Computed values

formula, space group, case, method, average outward breathing displacement of the defect's nearest neighbours [Å], max. displacement of host atoms [Å]
potassium tantalum lead oxide (K₃Ta₂PbO₉), P-3m1, "neutral O vacancy defect (next to 1 Pb and 1 Ta), supercell of 30 atoms", DFT (r2SCAN), 0.244, 0.275